Calculated properties

formula	space group	case	method	remark	density of states at the Fermi level [states/(eV atom)]
Ni2Si	Pnma	randomly placed Ni atoms on Si sites, 12.0 per 100 lattice sites, or 36% of the Si sites, begun with parallel moments	r2SCAN on PBEsol geometries	a cell changed shape, which a film might not allow; this functional tends to overestimate metals' moments	0.81